DFT results

Task: estimate the r2SCAN meta-GGA result for a substitutional Sn impurity at the In site in In<sub>2</sub>MnFeO<sub>6</sub> [P-6m2] (1 in 6) (remark: not the ground state; doubtful).
Answer: density of states within about 0.4 eV of the Fermi level 0.157 states/eV per atom and spin polarisation near the Fermi level -27.62 %

Task: estimate the DFT (PBEsol) result for the neutral Cu vacancy (site 2 of 2) in Cu<sub>6</sub>GaSn [P-6m2] (24-atom cell).
Answer: density of states within about 0.4 eV of the Fermi level 0.323 states/eV per atom

Task: estimate the GFN1-xTB (tight binding) result for W2ReMoS7Se [Pm] (remark: doubtful: it relaxed to a cell whose proportions differ from the given one's by over 8%).
Answer: density of states within about 0.4 eV of the Fermi level 0.240 states/eV per atom

Q: What does AM05 give for TiHfTaNbO<sub>8</sub> [P-1] (remark: doubtful)?
A: The density of states within about 0.4 eV of the Fermi level is 0.498 states/eV per atom and the spin polarisation near the Fermi level is 18.29 %.

Task: estimate the vdW-DF-cx result for NiH [Fm-3m].
Answer: density of states within about 0.4 eV of the Fermi level 0.560 states/eV per atom

Q: What does DFT (PBEsol) give for TaMoSe<sub>4</sub> [P-6m2]?
A: The density of states within about 0.4 eV of the Fermi level is 0.369 states/eV per atom.

Q: What does DFT (PBEsol) give for Pb substituting for Zr (site 1 of 2) in Zr3TiN4 [P4/mmm] (under +0.75% of biaxial strain in the (001) plane, 1 in 12)?
A: The density of states within about 0.4 eV of the Fermi level is 0.388 states/eV per atom.

Task: estimate the PBE+D3(BJ) result for MgZnBiSbN<sub>4</sub> [I-4m2].
Answer: density of states within about 0.4 eV of the Fermi level 0.181 states/eV per atom

Q: What does PBE+D3(BJ) give for V substituting for Zr in ZrMoS4 [P-6m2] (1 in 4)?
A: The density of states within about 0.4 eV of the Fermi level is 0.248 states/eV per atom, the spin polarisation near the Fermi level is 37.11 %, the net spin moment of the cell is 1.266 μB and the largest spin moment on one atom is 0.826 μB.

Q: What does DFT-LDA give for a neutral Sn vacancy in SrAg2Sn2 [I4/mmm] (25-atom cell)?
A: The density of states within about 0.4 eV of the Fermi level is 0.434 states/eV per atom.

Q: What does DFT (PBEsol) give for a substitutional Sn impurity at the Al site in Mg<sub>2</sub>AlIn [P2/m] (1 in 8)?
A: The density of states within about 0.4 eV of the Fermi level is 0.414 states/eV per atom.

Task: estimate the r2SCAN meta-GGA result for Hf<sub>3</sub>AlC [Cmcm].
Answer: density of states within about 0.4 eV of the Fermi level 0.490 states/eV per atom and highest zone-centre vibration of the computed cell 586.4 cm⁻¹

Q: What does rev-vdW-DF2 give for the neutral Ta vacancy in TaWTe<sub>4</sub> [P-6m2] (24-atom cell) (remark: doubtful)?
A: The density of states within about 0.4 eV of the Fermi level is 0.307 states/eV per atom.

Task: estimate the GFN1-xTB (tight binding) result for a substitutional B impurity at the C site in Si<sub>3</sub>C<sub>2</sub>Ge [I-4m2] (1 in 10).
Answer: density of states within about 0.4 eV of the Fermi level 0.128 states/eV per atom

Q: What does AM05 give for Fe<sub>4</sub>Pt<sub>5</sub>Ni<sub>7</sub> [Cmm2]?
A: The density of states within about 0.4 eV of the Fermi level is 0.970 states/eV per atom, the spin polarisation near the Fermi level is -47.85 % and the largest spin moment on one atom is 3.027 μB.

Q: What does r2SCAN meta-GGA give for a neutral Ge vacancy (next to 1 Ge and 3 Sn) in SnGe [P21/m] (24-atom cell)?
A: The density of states within about 0.4 eV of the Fermi level is 0.295 states/eV per atom.

Task: estimate the r2SCAN meta-GGA result for the neutral Hg vacancy in potarite (PdHg) [P4/mmm] (32-atom cell).
Answer: density of states within about 0.4 eV of the Fermi level 0.261 states/eV per atom

Q: What does DFT (PBE) give for the neutral Ni self-interstitial in Co<sub>3</sub>NiSi<sub>8</sub> [I4/mmm] (24-atom cell)?
A: The density of states within about 0.4 eV of the Fermi level is 0.237 states/eV per atom.

Task: estimate the DFT (PBE) result for the neutral Cu vacancy in L11 PtCu [R-3m] (32-atom cell).
Answer: density of states within about 0.4 eV of the Fermi level 0.570 states/eV per atom

Q: What does revTPSS give for HfTa<sub>2</sub>C<sub>3</sub> [I4/mmm]?
A: The density of states within about 0.4 eV of the Fermi level is 0.290 states/eV per atom.

Task: estimate the r2SCAN meta-GGA result for a substitutional Ge impurity at the Sb site (6-fold site) in CaSb<sub>2</sub> [P2<sub>1</sub>/m] (1 in 16).
Answer: density of states within about 0.4 eV of the Fermi level 0.209 states/eV per atom

Q: What does LAK give for W<sub>7</sub>Mo [P-4m2]?
A: The density of states within about 0.4 eV of the Fermi level is 0.360 states/eV per atom.

Task: estimate the r2SCAN meta-GGA result for neutral antisite Ir on the vanadium sublattice in VIr<sub>3</sub> [Pm-3m] (32-atom cell).
Answer: density of states within about 0.4 eV of the Fermi level 0.674 states/eV per atom

Q: What does DFT (PBE) give for a substitutional Au impurity at the Ag site in Mg<sub>2</sub>PdAg [Cmmm] (under +1.2% of biaxial strain in the (110) plane, 1 in 8)?
A: The density of states within about 0.4 eV of the Fermi level is 0.350 states/eV per atom.